formula; symmetry; functional; energy above the convex hull [meV atom⁻¹]; cohesive energy per atom [eV atom⁻¹]; volumetric mass density [g/cm^3]
C₅H₃NO₅; C2/c; r2SCAN+rVV10; 466; 5.04; 1.79